Computed values

| compound | space group | method | density [g/cm3] |
|---|---|---|---|
| tellurium chloride pentafluoride | Pmn21 | r2SCAN+D4 | 3.33 |